Formula	Case	Functional	Remark	Isotropic ²⁹Si hyperfine coupling a [MHz]	Axial ²⁹Si hyperfine coupling b (A∥ = a + 2b) [MHz]
Si	substitutional Mn, charge 0, spin 3/2, about C3v symmetry, nucleus: Si with 4 Si at 2.36 to 2.37 Å, 5.94 Å from the atom with the most spin, mean of 6 alike	r²SCAN on HSE06 geometries	may be spin-contaminated; the isotropic part lacks core polarization	3.17	0.85